DFT results

We ran r2SCAN+rVV10 on the reaction O-H* + Ru(tmm)(CO)3 → O-Ru(CO)3(tmm·H)* (Ru(tmm)(CO)3 = tricarbonyl(trimethylenemethane)ruthenium) at a full inhibitor layer of butanethiol (bound by BuSH + OH* → C4H9S* + H2O; 5.7 per nm²), less one molecule per cell, on OH-terminated wz-CoO(0001), 5.7 bridge-bonded OH per nm², a model for cobalt's native oxide (1.40 nm² cell) (remark: not checked against measurements; other bonds change too) and found that its adsorbed-product state energy with respect to the isolated reactants is 0.92 eV. When the reaction [C2H3O2]* + Mo(MeCp)(CO)2(NO) → [C2H3O2]Mo(MeCp)(CO)(NO)* + CO (Mo(MeCp)(CO)2(NO) = dicarbonyl(methylcyclopentadienyl)(nitrosyl)molybdenum) at a full inhibitor layer of acetic acid (bound by AcOH + OH* → C2H3O2* + H2O; 3.4 per nm²), less one molecule per cell, on non-crystalline SiO2 with 4.1 surface OH groups per square nanometer (1.45 nm² cell) is calculated with r2SCAN+rVV10 (remark: not checked against measurements; one patch of a glass that a learned potential made; the slab has a lower form), the adsorbed-product state energy with respect to the isolated reactants is 0.84 eV. We ran rev-vdW-DF2//r2SCAN+rVV10 on the reaction C4H10O3P* + H2O → BuPO3H2 + OH* at a full inhibitor layer of butylphosphonic acid (bound by BuPO3H2 + OH* → PC4H10O3* + H2O; 3.4 per nm²) on amorphous MoO3 with 4.1 × 10¹⁴ OH/cm² (model of Mo native oxide) (1.46 nm² cell) (remark: r2SCAN+rVV10 missed its lab check on layers' densities and losses; one patch of a glass that a learned potential made) and found that its E(separated products) − E(separated reactants) is 0.98 eV. We ran rev-vdW-DF2//r2SCAN+rVV10 on the reaction Si-H* + HfCp(NMe2)3 → Si-Hf(C5H5)(NMe2)2* + HNMe2 (HfCp(NMe2)3 = (cyclopentadienyl)tris(dimethylamido)hafnium) on β-Si3N4(0001) with 6.0 Si-H/nm² and 6.0 NH/nm² (1.50 nm² cell) (remark: not checked against measurements; the gaseous product is hardly bound there) and found that its adsorbed-product state energy with respect to the isolated reactants is 0.93 eV. When the reaction [C3H7O]* + HfCp(NMe2)3 → NMe2* + [C3H7O]Hf(C5H5)(NMe2)2 (HfCp(NMe2)3 = (cyclopentadienyl)tris(dimethylamido)hafnium) at a full inhibitor layer of isopropanol (bound by iPrOH → C3H7O* + ½ H2; 3.4 per nm²) on bare Cu(111) slab (1.48 nm² cell) is calculated with r2SCAN+rVV10 (remark: not checked against measurements), the adsorbed-product state energy with respect to the isolated reactants is -0.76 eV and the E(separated products) − E(separated reactants) is 0.06 eV. When the reaction [C3H3N2]H* + HfCl4 → [C3H3N2]HfCl3* + HCl at a full inhibitor layer of imidazole (bound by imidazole + OH* → C3H3N2* + H2O; 3.3 per nm²) on amorphous HfO2 with 6.7 OH per nm² (1.19 nm² cell) is calculated with r2SCAN+rVV10 (remark: not checked against measurements; one patch of a glass that a learned potential made), the E(separated products) − E(separated reactants) is -0.71 eV. We ran RPBE//r2SCAN+rVV10 on the reaction Ru(CO)3(tmm·H)* + H2 → RuH(CO)3* + tmm·H2 on TiN(111), with a full layer of O in the places of the next N, and H on one O in three, carrying the product of O-H* + Ru(tmm)(CO)3 → O-Ru(CO)3(tmm·H)* (0.93 nm² cell) (remark: not checked against measurements; other bonds change too; the precursor's own reaction is doubtful; the reference surface relaxed to a lower form) and found that its adsorbed-product state energy with respect to the isolated reactants is -1.10 eV and its desorption energy of the gaseous by-product is 0.53 eV. We ran ωB97M-V//r2SCAN+rVV10 on the reaction O-[C3H9Si]* + InCp → O-In* + [C3H9Si]C5H5 (InCp = (cyclopentadienyl)indium) at a full inhibitor layer of (dimethylamino)trimethylsilane (bound by SiMe3(NMe2) + H* → SiC3H9* + C2H7N; 2.7 per nm²) on non-crystalline Al2O3 with 7.2 surface OH groups per square nanometer (1.11 nm² cell) (remark: not checked against measurements; one patch of a glass that a learned potential made; the slab has a lower form) and found that its adsorbed-product state energy with respect to the isolated reactants is 1.00 eV and its E(separated products) − E(separated reactants) is 1.89 eV.